First-principles data

calcium copper oxide (Ca2CuO4) [I4/mmm]; optB86b-vdW; E_form: -2.1 eV/atom
silver manganese thallium telluride (AgMn2TlTe4) [I-42m]; MS0; E_form: -0.3 eV/atom
calcium zinc silicide (CaZnSi) [C2/m]; r²SCAN+SOC; E_form: -0.4 eV/atom
zirconium platinum boride (ZrPt3B) [Pm-3m]; DFT (r2SCAN); E_form: -0.5 eV/atom
indium zinc gallium selenide (InZn3GaSe6) [R3m]; rVV10; E_form: -0.6 eV/atom
manganese iron gold carbide (MnFe3Au2C2) [Pm]; rev-vdW-DF2 (remark: doubtful: it includes the strain energy of another functional's geometry); E_form: 0.0 eV/atom
SrSn4Se3S2 [Immm]; DFT-PBEsol; E_form: -0.8 eV/atom
AlGaPBi [Cc]; MACE-MPA-0 (machine-learned potential); E_form: -0.2 eV/atom
CaTlSbBr3Cl3 [P1]; DFT-PBEsol; E_form: -1.4 eV/atom
beryllium mercury zinc telluride (BeHg2ZnTe4) [R3m]; hybrid DFT (HSE06); E_form: -0.4 eV/atom
SiSbH [R3m]; HSE06+D3(BJ) (remark: doubtful: it includes the strain energy of another functional's geometry); E_form: 0.2 eV/atom
Bi4S3SeTe2 [R3m]; HSE06+D3(BJ); E_form: -0.4 eV/atom
niobium vanadium carbide (NbV3C4) [Pmmm]; SCAN (remark: doubtful: it includes the strain energy of another functional's geometry); E_form: -0.5 eV/atom
hafnium rhodium platinum silicide (HfRhPtSi) [I-4m2]; vdW-DF3-opt1; E_form: -0.8 eV/atom
K2Na4BiAs [Pmm2]; DFT (r2SCAN); E_form: -0.5 eV/atom
BaRh2Sb [R-3m]; MACE-MPA-0 (machine-learned potential); E_form: -0.5 eV/atom